[a mean-field microkinetic model on optB88-vdW//rev-vdW-DF2 (worse than guessing on published processes)] thermal atomic layer deposition of NbSi2 from NbF5, followed by SiCl4 and then H2, on the Si-terminated NbSi2(10-12) surface, doses: 10 Pa for 2 s then 100 Pa for 10 s then 100 Pa for 10 s, with 5 s purges (remark: this model missed its lab check; saturation is unsure, as dense layers rebuild the surface; etching; that may be false, as this functional puts deposition too far uphill): net number of Nb atoms deposited per unit area per cycle at 400 °C = -0.22 atoms/nm², net number of Si atoms deposited per unit area per cycle at 400 °C = -0.44 atoms/nm²